DFT results

| Crystal | System | Method | Remark | Energy change on moving the solute from a substitutional site in bulk MoSi2 to the segregation site [eV] |
|---|---|---|---|---|
| substitutional S on an Si site at the coincidence interface between tetragonal MoSi2(110) and TiN(001) | substituting at the Si site of greatest compression, areal density one solute per 1.06 nm², 6:12 cell matching, rotation angle 1.7°, TiN in-plane strains of 2.7% and -3.8% | r²SCAN | not checked against measurements; an idealized interface, with no sites tried inside the TiN | -0.41 |